{"compound": "ordered Cd0.375Zn0.625S0.625Se0.375", "space_group": "#8", "system": "under uniaxial strain of +0.8% in the [010] direction", "method": "PBE", "average volume per atom [Å³ per atom]": 23.6}
{"compound": "In3Al3Sb3PAs2", "space_group": "#8", "system": "at 2 GPa", "method": "PBEsol", "average volume per atom [Å³ per atom]": 26.9}